Calculated properties

an adlayer of chd on Ru(10-11), 0.93 nm² cell, chd: 1,3-cyclohexadiene by RPBE//rev-vdW-DF2 (remark: not checked against measurements; at best metastable in rev-vdW-DF2) → adsorption energy per adsorbate averaged over the adlayer, 1.1 per square nanometre, negative if bound -0.89 eV
an adlayer of C6H6 on Mo(321), 1.67 nm² cell by rev-vdW-DF2 (remark: not checked against measurements) → adsorption energy per adsorbate averaged over the adlayer, 0.6 per square nanometre, negative if bound -2.49 eV, adsorption energy per adsorbate averaged over the adlayer, 1.2 per square nanometre, negative if bound -2.47 eV, adsorption energy per adsorbate averaged over the adlayer, 1.8 per square nanometre, negative if bound -2.46 eV, adsorption energy per adsorbate averaged over the adlayer, 2.4 per square nanometre, negative if bound -2.30 eV